transition-state theory on r2SCAN+rVV10 gives the reaction N-H* + Hf(NEtMe)4 → N-Hf(NEtMe)3* + HNEtMe (Hf(NEtMe)4 = tetrakis(ethylmethylamido)hafnium) on amorphous Si₃N₄ with surface densities of 4.3 NH₂ and 4.3 NH per nm² (in-plane cell area 2.33 nm², pressure of the gas 10 Pa) (remark: this method missed its lab check on sticking probabilities; its edge-sharing tetrahedra may be unusually reactive; one patch of a glass that a learned potential made; the slab has a lower form) an Ea(from adsorbed state, 250 °C) in the Arrhenius rate law of 0.40 eV, a log10 of the first-order pre-exponential factor for reaction of the adsorbed species in s⁻¹ at 250 °C of 12.5, a log10 of the forward rate constant from the adsorbed state (s⁻¹) at 250 °C of 8.6, a log kb (base 10, backward reaction, s⁻¹) at 250 °C of 9.3 and a log10 of the reaction probability per surface collision at 250 °C of -1.7. transition-state theory on r2SCAN+rVV10 gives the reaction O-[C3H9Si]* + HfCp2Cl2 → O-Hf(C5H5)2Cl* + [C3H9Si]Cl (HfCp2Cl2 = dichlorobis(cyclopentadienyl)hafnium) at a full inhibitor layer of (dimethylamino)trimethylsilane (bound by SiMe3(NMe2) + H* → SiC3H9* + C2H7N; 2.8 per nm²) on a-SiO₂ slab with 4.1 surface OH per nm² (in-plane cell area 1.45 nm², pressure of the gas 10 Pa) (remark: not checked against measurements; a higher saddle may lie on the way; one patch of a glass that a learned potential made; the slab has a lower form; with estimated vibrations) an Ea(from adsorbed state, 250 °C) in the Arrhenius rate law of 2.69 eV, a log10 of the first-order pre-exponential factor for reaction of the adsorbed species in s⁻¹ at 250 °C of 10.6, a log10 of the forward rate constant from the adsorbed state (s⁻¹) at 250 °C of -15.3, a log kb (base 10, backward reaction, s⁻¹) at 250 °C of -5.0 and a log10 of the reaction probability per surface collision at 250 °C of -27.9. transition-state theory on rev-vdW-DF2//r2SCAN+rVV10 gives the reaction HfCp(NMe2)3 → C11H22HfN3* + H* (by C-H scission; HfCp(NMe2)3 = (cyclopentadienyl)tris(dimethylamido)hafnium) at a full inhibitor layer of trichloro(propyl)silane (bound by Si(nPr)Cl3 → SiC3H7Cl* + 2 Cl*; 1.3 per nm²) on clean (0001) facet of Ru (in-plane cell area 1.57 nm², pressure of the gas 10 Pa) (remark: not checked against measurements; the inhibitors move aside, over an unknown barrier; with estimated vibrations) an Ea(from adsorbed state, 250 °C) in the Arrhenius rate law of 1.19 eV, a log10 of the forward rate constant from the adsorbed state (s⁻¹) at 250 °C of 1.6, a log kb (base 10, backward reaction, s⁻¹) at 250 °C of 7.9 and a log10 of the reaction probability per surface collision at 250 °C of 0.0. transition-state theory on optB88-vdW//r2SCAN+rVV10 predicts that the reaction [C4H10O3P]* + Mo(PhEt)2 → [C4H10O3P]Mo(PhEt)* + PhEt (Mo(PhEt)2 = bis(ethylbenzene)molybdenum) at a full inhibitor layer of butylphosphonic acid (bound by BuPO3H2 + OH* → PC4H10O3* + H2O; 5.4 per nm²) on a-Al₂O₃ slab with 7.2 surface OH per nm² (in-plane cell area 1.11 nm², pressure of the gas 10 Pa) (remark: not checked against measurements; crowded by its periodic images; from a constrained structure, not a true saddle; one patch of a glass that a learned potential made; the constraint may raise the top; the reference layer relaxed to a lower form; the slab has a lower form; with estimated vibrations) has an Ea(from adsorbed state, 250 °C) in the Arrhenius rate law of 3.92 eV and a log10 of the forward rate constant from the adsorbed state (s⁻¹) at 250 °C of -25.6.